Within PET-OMat-S (machine-learned potential), the orthorhombic Cu3Ag(001) surface in Imma (14.7-Å-thick slab) is found to have a surface energy of 1.01 J/m2.
the tetragonal AlCaSi(100) surface in I41md (12.6-Å-thick slab) was studied in DFT-HSE06 (remark: doubtful: it includes the strain energy of another functional's geometry), where its surface energy equals 0.93 J/m2.
Within DFT (LDA), the hexagonal HfBeSi(11-20) surface in P63/mmc (9.2-Å-thick slab) (remark: doubtful: it includes the strain energy of another functional's geometry) is found to have a surface energy of 2.64 J/m2.
the tetragonal GaCo4Sc5(110) surface in P4/mmm (8.8-Å-thick slab) was studied in DFT-HSE06 (remark: doubtful: it includes the strain energy of another functional's geometry), where its surface energy equals 1.65 J/m2.